Calculated properties

PBEsol predicts that beta-Sn (space group I4$_1$/amd, tetragonal) has a density of states within about 0.4 eV of the Fermi level of 0.510 states/eV per atom. PBEsol+U gives β-Cr$_2$N (space group P$\bar{3}$1m, trigonal) a density of states within about 0.4 eV of the Fermi level of 1.005 states/eV per atom. PBE predicts that TaAg4W3 (space group Im-3m) has a density of states within about 0.4 eV of the Fermi level of 1.081 states/eV per atom. PBEsol gives neutral interstitial hydrogen (H$_\text{i}$) in tetragonal Ge2 W1 (space group I4/mmm, tetragonal) (calculated in a cell of 48 atoms) a density of states within about 0.4 eV of the Fermi level of 0.264 states/eV per atom. r2SCAN predicts that trigonal Fe1 Li1 S1 Te1 (space group P3m1, trigonal) has a density of states within about 0.4 eV of the Fermi level of 0.620 states/eV per atom. PBE gives orthorhombic N3 Sc2 Zr1 (space group Immm, orthorhombic) a density of states within about 0.4 eV of the Fermi level of 0.184 states/eV per atom. PBE predicts that Ti4TaNb2Al9 (space group Pmmm) has a density of states within about 0.4 eV of the Fermi level of 0.607 states/eV per atom. PBE gives B2 MnZn (space group Pm$\bar{3}$m, cubic) a density of states within about 0.4 eV of the Fermi level of 0.596 states/eV per atom and a largest spin moment on one atom of 3.338 μB. In experiments on Mn0.50Zn0.50 (alloy, β1, CsCl type, Pm-3m), the ordered moment is 3.4 μB (for Mn, canted, total Mn moment, neutron diffraction). r2SCAN gives a neutral nickel monovacancy (V$_\text{Ni}$) in tetragonal Co1 Ni1 Si4 (space group P4/mmm, tetragonal) (calculated in a cell of 24 atoms) a density of states within about 0.4 eV of the Fermi level of 0.214 states/eV per atom. optB88-vdW predicts that orthorhombic N1 Nb2 Si1 (space group Amm2, orthorhombic) has a density of states within about 0.4 eV of the Fermi level of 0.481 states/eV per atom. r2SCAN gives neutral interstitial hydrogen (H$_\text{i}$) in orthorhombic Au1 Th1 (space group Cmcm, orthorhombic) (+1.5% biaxial strain in the (001) plane, 24-atom supercell) a density of states within about 0.4 eV of the Fermi level of 0.889 states/eV per atom. optB88-vdW predicts that a 2D form of Mo3 Nb1 O8 has a density of states within about 0.4 eV of the Fermi level of 0.137 states/eV per atom. PBEsol predicts that a neutral silver monovacancy (V$_\text{Ag}$) (next to 9 Ag and 3 In) in trigonal Ag3 In1 (space group P$\bar{3}$m1, trigonal) (calculated in a cell of 36 atoms) (remark: doubtful) has a density of states within about 0.4 eV of the Fermi level of 0.290 states/eV per atom. PBE gives hexagonal Ge1 Ni2 (space group P6$_3$/mmc, hexagonal) a density of states within about 0.4 eV of the Fermi level of 0.581 states/eV per atom. r²SCAN+D3(BJ) predicts that a neutral Mg-on-Hf antisite in CaMgHf2P4 (space group P4/mmm) (64-atom cell) has a density of states within about 0.4 eV of the Fermi level of 0.250 states/eV per atom. PBEsol predicts that a neutral titanium monovacancy (V$_\text{Ti}$) (next to 10 Al and 2 Ti) in orthorhombic Al5 Nb1 Ti2 (space group Pmm2, orthorhombic) (calculated in a cell of 32 atoms) has a density of states within about 0.4 eV of the Fermi level of 0.576 states/eV per atom. PBEsol predicts that a neutral Sn vacancy in SnSiGe2 (space group R3m) (28-atom cell) has a density of states within about 0.4 eV of the Fermi level of 0.246 states/eV per atom. WC predicts that rhombohedral C5 Nb1 Ta2 Ti2 (space group R3m, rhombohedral) has a density of states within about 0.4 eV of the Fermi level of 0.300 states/eV per atom. r2SCAN gives cubic C1 Si7 (space group P$\bar{4}$3m, cubic) a density of states within about 0.4 eV of the Fermi level of 0.051 states/eV per atom. revPBE predicts that monoclinic Ag (space group C2/m, monoclinic) has a density of states within about 0.4 eV of the Fermi level of 0.267 states/eV per atom. PBE gives substitutional cobalt (Co$_\text{Mn}$) in cubic Mn (space group Fm$\bar{3}$m, cubic) (1 in every 27 substituted) (remark: doubtful) a density of states within about 0.4 eV of the Fermi level of 1.466 states/eV per atom. r2SCAN gives Ag substituting for Pt (site 3 of 4) in Pt4SiGe3 (space group Pm) (25% Ag) a density of states within about 0.4 eV of the Fermi level of 0.308 states/eV per atom. PBEsol predicts that a boron substitutional on aluminum (B$_\text{Al}$) (next to 9 Al and 3 Cu) in monoclinic Al3 Cu1 (space group C2/m, monoclinic) (1 in every 27 substituted) has a density of states within about 0.4 eV of the Fermi level of 0.361 states/eV per atom. PBEsol gives Zr4Sc2GaTe2 (space group Amm2) a density of states within about 0.4 eV of the Fermi level of 0.510 states/eV per atom and an energy of mixing from Sc6GaTe2 and Zr6GaTe2 in the P-62m structure of -23.11 meV/atom. PBE gives Ga substituting for Si in Ge2SiC (space group R3m) (1 in 7) a density of states within about 0.4 eV of the Fermi level of 0.150 states/eV per atom. r2SCAN predicts that a neutral bismuth monovacancy (V$_\text{Bi}$) (8-fold site) in monoclinic Bi2 Ru1 Sr1 (space group C2/m, monoclinic) (calculated in a cell of 32 atoms) (remark: doubtful) has a density of states within about 0.4 eV of the Fermi level of 0.428 states/eV per atom. PBEsol predicts that Hg substituting for Al in V2AlC MAX phase (space group P63/mmc) (1 in 8) has a density of states within about 0.4 eV of the Fermi level of 0.574 states/eV per atom. PBE gives Y2PCl3 (space group P4/mmm) a density of states within about 0.4 eV of the Fermi level of 0.207 states/eV per atom. LDA predicts that tetragonal Hf1 Sb6 Sr1 (space group P4/mmm, tetragonal) has a density of states within about 0.4 eV of the Fermi level of 0.605 states/eV per atom. PBE gives a neutral lanthanum monovacancy (V$_\text{La}$) in rock-salt LaAs (calculated in a cell of 32 atoms) a density of states within about 0.4 eV of the Fermi level of 0.377 states/eV per atom. PBE+D3(BJ) predicts that trigonal Pt1 S1 Se3 Sn1 (space group P3m1, trigonal) has a density of states within about 0.4 eV of the Fermi level of 0.190 states/eV per atom. r2SCAN gives a gallium substitutional on silicon (Ga$_\text{Si}$) (8-fold site) in monoclinic Ge2 Pd1 Pt3 Si2 (space group Pm, monoclinic) (1 in every 8 substituted) a density of states within about 0.4 eV of the Fermi level of 0.241 states/eV per atom.